Calculated properties

1. cobalt monosilicide (CoSi) (P2₁3), unsupported (100) film with a thickness of 1.1 nm, made, 20 atomic layers, both faces Co/Si-terminated and cut 0.87 Å above the next Co/Si layer, with 5.2 O atoms/nm² adsorbed in an ordered layer on the top face, in a competing spin state with moments of up to 0.72 μB that sum to 1.26 μB: RPBE on rescaled r2SCAN geometries energy per 21-atom cell above the magnetic state with local moments of up to 0.71 μB totaling 1.64 μB 0.003 eV